At the DD-PBE0 level, BaClI (C2/m, #12) shows a theoretical direct band gap of 6.726 eV.
At the HSE06@PBE level, h-BN (P63/mmc) (-4.5% biaxial strain in the (0001) plane) shows a theoretical bandgap of 5.18 eV. In experiments on unstrained BN (hexagonal, P63/mmc), the band gap is 6.4 eV (approximate).